optB86b-vdW run on Br2 Pd1 (C2/m) finished: computed band gap = 0.30 eV
DFT (r2SCAN) run on ScHfCN (R-3m) finished: computed band gap = 0.00 eV
DFT (r2SCAN) run on HgTa3S6 (Cmcm) finished: computed band gap = 0.00 eV
DFT (r2SCAN) run on Lu1 O6 Pb1 Sr1 Ta1 (R3) finished: computed band gap = 3.55 eV
hybrid DFT (HSE06) run on LiBaSb (Pnma) finished: computed band gap = 1.06 eV
hybrid DFT (HSE06) run on Ca1 F3 Li1 (Pnma) finished: computed band gap = 10.38 eV
hybrid DFT (HSE06) run on Bi4Te2S (R-3m) finished: computed band gap = 0.00 eV
DFT (r2SCAN) run on SmMnCoSi2 (I-4m2) (remark: 4f levels left out) finished: computed band gap = 0.00 eV